Computed values

We ran r2SCAN on the manganese gallium silicide MnGaSi in No. 139 and found that its mean atomic volume is 13 Å^3/atom.
When the magnesium scandium silicide MgSc₂Si₂ in No. 127 is calculated with LAK, the mean atomic volume is 19 Å^3/atom.
When the cesium copper chromium telluride Cs₂Cu₂CrTe₄ in No. 12 is calculated with HSE06, the mean atomic volume is 31 Å^3/atom.
We ran r2SCAN on the strontium gold phosphide Sr₂AuP in No. 160 and found that its mean atomic volume is 32 Å^3/atom.
When the Ta-Co-Ni compound Ta₄CoNi in No. 67 is calculated with EAM (force field), the mean atomic volume is 16 Å^3/atom.
When the V-Mo-Al compound V₂Mo₂Al₃ in No. 166 is calculated with r²SCAN-L, the mean atomic volume is 14 Å^3/atom.
We ran SevenNet-0 (machine-learned potential) on the Ir-Cu-Al compound Ir₂Cu₃Al₃ in No. 156 and found that its mean atomic volume is 15 Å^3/atom.
When the Co-Pd compound CoPd₂ in No. 71 is calculated with r2SCAN, the mean atomic volume is 14 Å^3/atom.
We ran PBEsol on the calcium titanium lead oxide Ca₂TiPb₃O₁₀ in No. 2 and found that its mean atomic volume is 14 Å^3/atom.
We ran PBEsol on the Ti-Cu-Ga compound Ti₃Cu₂Ga in No. 123 and found that its mean atomic volume is 14 Å^3/atom.
We ran PBEsol on Cd2 Ga8 S1 Sb8 Te1 in No. 6 and found that its mean atomic volume is 29 Å^3/atom.
When the Zr-Au-Al compound ZrAuAl in No. 216 is calculated with PBEsol, the mean atomic volume is 20 Å^3/atom.
When As2 Ba1 Hf1 O8 in No. 12 is calculated with MACE-MPA-0 (machine-learned potential), the mean atomic volume is 17 Å^3/atom.
When the Ta-Zn compound TaZn₃ in No. 187 is calculated with PBEsol, the mean atomic volume is 15 Å^3/atom.
When the Pt-Co-Ni-Al compound Pt₂Co₃Ni₂Al₇ in No. 10 is calculated with SevenNet-l3i5 (machine-learned potential), the mean atomic volume is 13 Å^3/atom.
We ran PBEsol on Cs3KS2 in P-4m2 and found that its mean atomic volume is 41 Å^3/atom.
We ran PBEsol on Ti4CoZn3 in P4/mmm and found that its mean atomic volume is 14 Å^3/atom.
We ran HSE06 on Cu2 In2 S1 Se3 in No. 5 and found that its mean atomic volume is 24 Å^3/atom.
When the Ta-Ru-Fe-Al compound TaRuFeAl in No. 216 is calculated with PBEsol, the mean atomic volume is 14 Å^3/atom.
When Ba2ScN4 in I4/mmm is calculated with PBEsol, the mean atomic volume is 17 Å^3/atom.
We ran PET-OMAD-S (machine-learned potential) on the Zr-V-Mo-Ir compound Zr₄VMo₅Ir₂ in No. 38 and found that its mean atomic volume is 17 Å^3/atom.
We ran SevenNet-0 (machine-learned potential) on Ce4 F4 Se3 Te1 in No. 107 and found that its mean atomic volume is 21 Å^3/atom.
We ran MS-PBEl on the silver palladium indium antimonide Ag₄Pd₂InSb in No. 71 and found that its mean atomic volume is 18 Å^3/atom.
When the lanthanum aluminum indium oxide La₂AlInO₂ in No. 99 is calculated with N12, the mean atomic volume is 22 Å^3/atom.